At the r²SCAN level, InNiNb (I4mm) shows a distance between the nearest niobium and nickel atoms of 2.63 Å and a distance between the nearest nickel and indium atoms of 2.72 Å.
At the r²SCAN level, RbHSO4 (P21/c) shows a hole effective mass at 9 degrees from the crystallographic c direction of 17 m_0 and a m*_h,b of 42 m_0.
According to r²SCAN shifted to the HSE06 gap, ZnK2Ge2O6 (C2221) has a refractive index n (λ → ∞) of 1.66, a high-frequency dielectric constant of 2.74, a refractive index n (λ = 589 nm) of 1.68, a Δn (long-wavelength limit) of 0.022, a Δn at 589 nm of 0.022 and a constringence of 45.
According to r²SCAN, Ga4IrSr (Pmma) has a reflectance at 450 nm of 58 %, a reflectance at 550 nm of 57 %, a reflectance at 633 nm of 55 % and a reflectance at 650 nm of 55 %.
At the r²SCAN level, TiSrO3 (R-3c) shows an electron effective mass for density of states calculations of 2.4 m_0, a CB effective density of states at 300 K of 9.1e+19 cm^-3, an energy difference between the first and second conduction bands of 0.00 eV, an effective mass of holes of 2.0 m_0, a density-of-states mass m_d* for holes of 7.3 m_0 and a 300 K effective density of valence-band states N_V of 4.9e+20 cm^-3.
At the r²SCAN level, Co2PtSb6 (P-31m) shows a reflectance at 450 nm of 63 %, a reflectance at 550 nm of 61 %, a reflectance at 633 nm of 57 % and a reflectance at 650 nm of 57 %.
According to r²SCAN+SOC, Np3Tl2RbO12 (R-3m) has a bandgap (r2SCAN, SOC included) of 0.56 eV.
At the r²SCAN level, SnSc5Ge2 (I4/mcm) shows a Fermi-level density of states of 0.74 per eV per atom.
According to r²SCAN+U, ZnCoF4 (P21/c) has a m_h* (∥ c) of 12 m_0 and a m*_h,b of 12 m_0.
According to r²SCAN, Ni4TbP2 (P42/mnm) has a Fermi-level density of states of 0.73 per eV per atom.
At the r²SCAN+U level, Mn6O5F7 (P1) shows an average volume per atom of 11.3 Å3/atom.
According to r²SCAN, Al4ZnCa3 (Pmmn) has a mean net atomic charge of Ca from Bader analysis of 1.34 e, a mean net atomic charge of Zn from Bader analysis of -1.70 e and a mean net atomic charge of Al from Bader analysis of -0.58 e.
According to r²SCAN, Y4N2SeS2 (C2/m) has an effective hole mass along a direction tilted 9° from the normal to the a–b plane of 0.31 m_0, a m*_h,b of 1.3 m_0 and an effective hole mass along a direction 9° from the a axis of 2.9 m_0.
At the r²SCAN+rVV10 level, CsHoSiS4 (P212121) (remark: 4f levels left out) shows a calculated min. direct gap of 3.31 eV.
At the r²SCAN level, Pt4CaGe2 (P42/mnm) shows an Im ε_inter at ħω = 3 eV of 11 and an Im ε_inter at ħω = 5 eV of 6.0.
At the r²SCAN level, FePd3Pt4 (I4/mmm) shows an Im ε_inter at ħω = 3 eV of 12 and an Im ε_inter at ħω = 5 eV of 4.6.